Si-O bond breaking by OH⁻(aq) in SiO2 modeled as a SiF3-OSiF3 cluster, with 3 extra explicit water molecules and 1 M etchant, via an associative route by ωB97M-V/SMD//B3LYP-D4 (remark: this method missed its lab check) => ΔG‡ component at 25 °C from the electronic energy in vacuum 20.8 kJ mol⁻¹, solvation contribution to the Gibbs free energy of activation (implicit solvent, 25 °C) 29.9 kJ mol⁻¹, zero-point component ΔE_ZPE of the Gibbs activation energy at 25 °C -3.2 kJ mol⁻¹, thermal enthalpy component of the free energy barrier at 25 °C -2.0 kJ mol⁻¹, -TΔS term in the Gibbs free energy barrier at 25 °C 3.1 kJ mol⁻¹
aqueous cleavage of the Si-O bond of Si(OH)2-O in the ring Si(OH)2O(SiH2O)2 (a cluster model of strained SiO2) by water, neat H₂O, associative path, 3 added explicit H₂O by ωB97M-V/SMD//B3LYP-D4 (remark: this method missed its lab check) => ΔG‡ component at 25 °C from the electronic energy in vacuum 10.5 kJ mol⁻¹, solvation contribution to the Gibbs free energy of activation (implicit solvent, 25 °C) 10.7 kJ mol⁻¹, zero-point component ΔE_ZPE of the Gibbs activation energy at 25 °C 12.9 kJ mol⁻¹, thermal enthalpy component of the free energy barrier at 25 °C -4.1 kJ mol⁻¹, -TΔS term in the Gibbs free energy barrier at 25 °C 52.4 kJ mol⁻¹